Simulation summary

- the reaction AlH2F* → AlH2* + F* on Al/Ru-terminated RuAl(110): r2SCAN+rVV10//rev-vdW-DF2 (remark: the same calculation in rev-vdW-DF2 missed its lab check; the slab's lower magnetic state isn't used; the top lies below the separated reactants or products) activation barrier from the adsorbed reactant 1.59 eV, energy of the transition state relative to the gas-phase reactant -2.71 eV
- reaction Ta(NH3)Cp(CO)4* → TaCp(CO)4* + NH3* on N-terminated ε-TaN(10-11): optB88-vdW//rev-vdW-DF2 (remark: the same calculation in rev-vdW-DF2 missed its lab check) activation barrier from the adsorbed reactant 0.74 eV
- reaction Ir(EtCp)(chd)* → Ir(cyclo[CH2CHCHCHCHCH])(EtCp)* + H* on Ir(111) precovered with 1.2 (EtCp) per nm², 1.61 nm² cell, chd: 1,3-cyclohexadiene: r2SCAN+rVV10//rev-vdW-DF2 (remark: the same calculation in rev-vdW-DF2 missed its lab check on clean surfaces' barriers) activation barrier from the adsorbed reactant 0.81 eV, energy of the transition state less that on the clean surface, both relative to the gas 0.52 eV
- dissociation of one N(CH3)2 ligand from adsorbed Mo((CH3)3CN)2(N(CH3)2)2, giving Mo((CH3)3CN)2(N(CH3)2)* and N(CH3)2*, on Mo(110) at a CH3 precoverage of 5.7 nm⁻², 1.75 nm² cell: RPBE//rev-vdW-DF2 (remark: the saddle has no imaginary mode on a rigid slab; getting through the layer probably has a higher barrier; the reactant is unbound in this method, so this means little) activation barrier from the adsorbed reactant 4.31 eV
- surface reaction Al(N(CH3)2)F2(ads) → AlF2(ads) + N(CH3)2(ads) on the Al termination of Ni2Al3(10-11): rev-vdW-DF2 (remark: this method missed its lab check; the barrier may be far too high, as the path may not begin at the reactant's lowest pose) activation barrier from the adsorbed reactant 1.07 eV, energy of the transition state relative to the gas-phase reactant -1.83 eV
- bond-breaking step (CH3)2NNH2* → CH3N(CH2)NH2* + hydrogen adatom on ruthenium (0001) with a preadsorbed C2H5 density of 4.9 nm⁻², 1.02 nm² cell: r2SCAN+rVV10//rev-vdW-DF2 (remark: the same calculation in rev-vdW-DF2 missed its lab check on clean surfaces' barriers; the layer has a lower arrangement that the search missed; the search may have missed a lower arrangement of the layer) activation barrier from the adsorbed reactant 0.78 eV, energy of the transition state less that on the clean surface, both relative to the gas 1.21 eV
- the reaction O2* → 2 O* on Al-terminated NiAl(100): r2SCAN+rVV10//rev-vdW-DF2 (remark: the same calculation in rev-vdW-DF2 missed its lab check; the path may rise further; it probably has a faster way to split; only an estimate, as no saddle converged) activation barrier from the adsorbed reactant 0.01 eV, energy of the transition state relative to the gas-phase reactant -3.91 eV
- ring cleavage of surface-bound cyclo[C(CH3)(O)CHCCCH] to give the open-chain species CH3C(O)CHCCCH* on Rh(100): RPBE//rev-vdW-DF2 activation barrier from the adsorbed reactant 0.98 eV
- the reaction CH2CHCH* → CHCHCH* + H* on Ni/Si-terminated NiSi(010) (axes b < a < c): rev-vdW-DF2 (remark: this method missed its lab check) activation barrier from the adsorbed reactant 1.03 eV
- reaction AlH3(N(CH3)3)* → AlH3* + N(CH3)3* on Al/Cu-terminated η2-CuAl(001) (axes b < c < a): RPBE//rev-vdW-DF2 (remark: the saddle has no imaginary mode on a rigid slab) activation barrier from the adsorbed reactant 1.31 eV, energy of the transition state relative to the gas-phase reactant 0.01 eV
- reaction Ti(CH3NCH2)(N(CH3)2)2(Cp)* → Ti(N(CH3)2)2(Cp)* + CH3NCH2* on Si-terminated TiSi(210) (axes b < c < a): optB88-vdW//rev-vdW-DF2 (remark: the same calculation in rev-vdW-DF2 missed its lab check; the barrier may be too low, as DFT didn't follow the whole path) activation barrier from the adsorbed reactant 0.17 eV
- surface reaction SiCl3CH3_ads → SiCl2CH3_ads + Cl_ads on single-crystal Co(0001): RPBE//rev-vdW-DF2 (remark: further bonds break past the saddle; the reactant is unbound in this method, so this means little) activation barrier from the adsorbed reactant 0.99 eV
- reaction CoCp2* → Co(cyclo[CCHCHCHCH])(Cp)* + H* on Co/Si-terminated CoSi(100) precovered with 3.8 I per nm², 1.56 nm² cell: rev-vdW-DF2 (remark: this method missed its lab check on clean surfaces' barriers; the search may have missed a lower arrangement of the layer) activation barrier from the adsorbed reactant 0.32 eV, energy of the transition state less that on the clean surface, both relative to the gas -0.70 eV
- SiICH2CHCH2(ads) → CH2CHCH2(ads) + SiI(ads) on mixed-terminated (Co/Si) CoSi2(110): optB88-vdW//rev-vdW-DF2 (remark: the same calculation in rev-vdW-DF2 missed its lab check; the surface itself rearranges) activation barrier from the adsorbed reactant 1.09 eV
- reaction Ti(cyclo[CCHCHCHCH])* → Ti* + cyclo[CCHCHCHCH]* on Al-terminated γ-TiAl(110) precovered with 15.3 Al per nm², 1.37 nm² cell: r2SCAN+rVV10//rev-vdW-DF2 (remark: the same calculation in rev-vdW-DF2 missed its lab check on clean surfaces' barriers; the surface itself rearranges; the layer rearranges into a higher form than its reference, and a lower one may exist; the barrier may be far too high, as the path may not begin at the reactant's lowest pose; the energy of spin polarization is rev-vdW-DF2's; only an estimate, as no saddle converged; the slab's lower magnetic state isn't used) activation barrier from the adsorbed reactant 2.18 eV
- reaction Zr(CH3CH(CH2)CH3)CpCl2* → Zr(CH3C(CH2)CH3)CpCl2* + H* on Al-terminated D023-ZrAl3(110): r2SCAN+rVV10//rev-vdW-DF2 (remark: the same calculation in rev-vdW-DF2 missed its lab check; the barrier may be too low, as DFT didn't follow the whole path) activation barrier from the adsorbed reactant 0.54 eV